Calculations on perovskite CaTiO3 with 4 Ba for Ca and 4 Hf for Ti in 8 formula units (one quasi-random cell, stress-free, space group P1) with DD-PBE0 on r2SCAN+rVV10 geometries (remark: not checked against measurements) yield a computed band gap of 4.38 eV.
With HSE06 on r2SCAN+rVV10 geometries, we obtain for ZrO$_2$:(Zn,W) in the polar Pca2₁ phase, on 3.12% and 3.12% of cation sites respectively (stress-free, one quasi-random Zr30ZnWO64 cell, uniform polarization reversal through the tetragonal structure) a computed band gap (at the transition state) of 4.16 eV.
With GGA-PBEsol, we obtain for perovskite-phase BaTiO$_3$ with Pb occupying 1 of the Ba sites in 8 formula units (stress-free, space group R3m) (remark: not checked against measurements) a computed band gap of 2.34 eV.
Calculations on a bilayer of MoSiGeN4 (N-Ge-N-Mo-N-Si-N from the bottom) on WSi2N4 in AbBcBbA BcCaCcB stacking (sites lettered from the bottom, anions in capitals, strained to a common lattice) with DFT-LDA (remark: not checked against measurements) yield a computed band gap of 0.62 eV.
Calculations on polar orthorhombic (Pca21) HfO2 with Y on 6.25% of the cation sites and V on 6.25% of the cation sites (stress-free, one quasi-random Hf28Y2V2O64 cell, uniform polarization reversal through the tetragonal structure) with HSE06 on r2SCAN+rVV10 geometries (remark: the tetragonal structure is distorted) yield a computed band gap (at the transition state) of 3.53 eV.
Calculations on h-BN-like Al$_{0.75}$Sc$_{0.25}$N with 6.25% Si and 2.08% compensating vacancies on the cation sublattice, constrained to be planar (clamped to the wurtzite phase's (0001) plane at +3% biaxial strain, one quasi-random Al32Sc12Si3N48 cell) with GGA-PBEsol (remark: the same calculation in HSE06 missed its lab check) yield a computed band gap (counting any defect levels) of 1.81 eV.
With r2SCAN meta-GGA, we obtain for Si-doped Pbcn Hf$_{0.75}$Zr$_{0.25}$O$_2$ (3.12 cat.% Si) (stress-free, one quasi-random Hf23Zr8SiO64 cell) (remark: not checked against measurements) a computed band gap (counting any defect levels) of 4.77 eV.
Calculations on HfO$_2$:(La,V) in the polar Pca2₁ phase, on 6.25% and 6.25% of cation sites respectively (stress-free, one quasi-random Hf28La2V2O64 cell, lowest unconstrained path found for polarization reversal in 32 formula units) with HSE06 on r2SCAN+rVV10 geometries yield a computed band gap (at the transition state) of 3.58 eV.